{"formula": "SrC2N2S2", "sg": "C2/c", "case": "-3% biaxial strain in the (001) plane", "xc": "PET-OMAD-S (machine-learned potential)", "E(ε) − E(0) [meV/atom]": 6.579, "direction-averaged in-plane stress σ_ip (positive for tension) [GPa]": -1.841}
{"formula": "hafnium nitride bromide (HfNBr)", "case": "freestanding sheet, biaxial in-plane strain ε = +1%", "xc": "PET-OMat-S+D3(BJ) (machine-learned potential)", "E(ε) − E(0) [meV/atom]": 2.703, "mean in-plane 2D stress (positive = tensile) [N/m]": 1.761}
{"formula": "rutile SnO2", "sg": "P42/mnm", "case": "+3% biaxial strain in the (001) plane, other dimensions held", "xc": "rigid-ion Morse (force field)", "E(ε) − E(0) [meV/atom]": 29.97, "direction-averaged in-plane stress σ_ip (positive for tension) [GPa]": 12.36}
{"formula": "CdZn2O3", "sg": "Imm2", "case": "-0.75% biaxial strain in the (100) plane", "xc": "PET-OMAD-S (machine-learned potential)", "E(ε) − E(0) [meV/atom]": 0.754, "direction-averaged in-plane stress σ_ip (positive for tension) [GPa]": -1.256}
{"formula": "tetragonal Ba2O6TiZr", "sg": "P4/mmm", "case": "+1.2% [100] uniaxial strain", "xc": "rigid-ion Morse (force field)", "E(ε) − E(0) [meV/atom]": 1.585, "uniaxial stress (tension positive) [GPa]": 3.048}
{"formula": "zinc-blende GaP", "sg": "F-43m", "case": "-3% biaxial strain in the (001) plane", "xc": "PET-OMat-S (machine-learned potential)", "E(ε) − E(0) [meV/atom]": 16.37, "direction-averaged in-plane stress σ_ip (positive for tension) [GPa]": -4.341}
{"formula": "PtNi3Cu2Al4", "sg": "P3m1", "case": "-0.5% biaxial strain in the (10-10) plane", "xc": "PET-OMat-S (machine-learned potential)", "E(ε) − E(0) [meV/atom]": 0.449, "direction-averaged in-plane stress σ_ip (positive for tension) [GPa]": -1.020}
{"formula": "tetragonal potassium chloropalladite (K2PdCl4)", "sg": "P4/mmm", "case": "+2.4% (100) biaxial strain", "xc": "DFT-r2SCAN", "E(ε) − E(0) [meV/atom]": 2.652, "direction-averaged in-plane stress σ_ip (positive for tension) [GPa]": 0.739}
{"formula": "monoclinic ordered Sn0.25Ge0.5Si0.25", "sg": "Cm", "case": "+3% [100] uniaxial strain", "xc": "PET-OMat-S (machine-learned potential)", "E(ε) − E(0) [meV/atom]": 7.225, "uniaxial stress (tension positive) [GPa]": 2.992}
{"formula": "cubic CoV3", "sg": "Pm-3n", "case": "+1.6% (001) biaxial strain", "xc": "SevenNet-0 (machine-learned potential)", "E(ε) − E(0) [meV/atom]": 3.242, "direction-averaged in-plane stress σ_ip (positive for tension) [GPa]": 2.602}
{"formula": "rhombohedral B2NP", "sg": "R3m", "case": "+2% (0001) biaxial strain", "xc": "PET-MAD-S 1.6 (machine-learned potential)", "E(ε) − E(0) [meV/atom]": 10.53, "direction-averaged in-plane stress σ_ip (positive for tension) [GPa]": 9.286}
{"formula": "2H-SSeW", "sg": "P63mc", "case": "sheared by +1.5% between the [1-100] and [11-20] axes", "xc": "PET-MAD-S 1.6+D3(BJ) (machine-learned potential)", "E(ε) − E(0) [meV/atom]": 1.207, "stress in shear [GPa]": 1.322}
{"formula": "monoclinic ordered PtS0.5Se1.5", "sg": "P2/m", "case": "uniaxially strained by -4.5% along [010], zero transverse strain", "xc": "PBE+D3(BJ)", "E(ε) − E(0) [meV/atom]": 25.60, "uniaxial stress (tension positive) [GPa]": -9.731}
{"formula": "Pb6HgZnSe8", "sg": "P2/m", "case": "+2.4% biaxial strain in the (001) plane", "xc": "DFT-PBE", "E(ε) − E(0) [meV/atom]": 4.283, "direction-averaged in-plane stress σ_ip (positive for tension) [GPa]": 0.973}
{"formula": "Sn2Ge5Si", "sg": "Pm", "case": "+4.5% uniaxial strain along [100], other dimensions held", "xc": "PET-OMAD-S (machine-learned potential)", "E(ε) − E(0) [meV/atom]": 14.67, "uniaxial stress (tension positive) [GPa]": 4.011}
{"formula": "monoclinic Cd6S3Se2Te", "sg": "Cm", "case": "uniaxially strained by -1.5% along [001], zero transverse strain", "xc": "Stillinger-Weber (force field)", "E(ε) − E(0) [meV/atom]": 1.854, "uniaxial stress (tension positive) [GPa]": -1.480}
{"formula": "rock-salt indium mononitride", "sg": "Fm-3m", "case": "+1.6% [001] uniaxial strain", "xc": "DFT-PBE", "E(ε) − E(0) [meV/atom]": 1.624, "uniaxial stress (tension positive) [GPa]": 2.662}
{"formula": "monoclinic ordered Ge0.75Si0.25", "sg": "C2/m", "case": "uniaxially strained by +3% along [001], zero transverse strain", "xc": "DFT (LDA)", "E(ε) − E(0) [meV/atom]": 9.178, "uniaxial stress (tension positive) [GPa]": 4.378}
{"formula": "4H hexagonal metallic silver", "case": "under biaxial strain of +2.4% in the (0001) plane, other dimensions fixed", "xc": "PET-OMat-S (machine-learned potential)", "E(ε) − E(0) [meV/atom]": 10.96, "direction-averaged in-plane stress σ_ip (positive for tension) [GPa]": 3.864}
{"formula": "B20 ruthenium monosilicide", "case": "under biaxial strain of +1.5% in the (110) plane, other dimensions fixed", "xc": "MACE-MPA-0 (machine-learned potential)", "E(ε) − E(0) [meV/atom]": 7.944, "direction-averaged in-plane stress σ_ip (positive for tension) [GPa]": 5.968}
{"formula": "orthorhombic Al6Cu2NiRu3", "sg": "Cmmm", "case": "-3.6% [010] uniaxial strain", "xc": "PET-MAD-S 1.6 (machine-learned potential)", "E(ε) − E(0) [meV/atom]": 16.20, "uniaxial stress (tension positive) [GPa]": -11.45}
{"formula": "monoclinic scandium orthoaluminate (ScAlO3)", "sg": "C2/m", "case": "-0.75% [100] uniaxial strain", "xc": "DFT-PBEsol", "E(ε) − E(0) [meV/atom]": 0.425, "uniaxial stress (tension positive) [GPa]": -1.379}
{"formula": "orthorhombic ordered Hf0.25Zr0.75O2", "sg": "Amm2", "case": "-2% (001) biaxial strain", "xc": "DFT-r2SCAN", "E(ε) − E(0) [meV/atom]": 17.70, "direction-averaged in-plane stress σ_ip (positive for tension) [GPa]": -12.59}
{"formula": "tetragonal N2PbTi", "sg": "P4/nmm", "case": "-2.4% (100) biaxial strain", "xc": "DFT-PBEsol", "E(ε) − E(0) [meV/atom]": 9.847, "direction-averaged in-plane stress σ_ip (positive for tension) [GPa]": -4.977}